At the r²SCAN+rVV10 level, wz-AlN with In on 8.33% of all cation sites, added plane by plane to adjacent (0001) layers (unstrained Al<sub>44</sub>In<sub>4</sub>N<sub>48</sub> supercell) shows a longitudinal acoustic velocity along c (open circuit) of 10.34 km/s.
According to PBEsol, wurtzite GaN alloyed with Be and Zr at 8.33% and 8.33% of the cation sites, respectively (0 GPa, Ga<sub>40</sub>Be<sub>4</sub>Zr<sub>4</sub>N<sub>48</sub> quasirandom supercell, single configuration) (remark: not checked against measurements) has a longitudinal acoustic velocity along c (open circuit) of 7.57 km/s.